crystal  symmetry  theory  mean distance d_avg of the 3 nearest atoms from the Nb site [Å]
Nb4CN  C2/m  DFT (r2SCAN)  2.184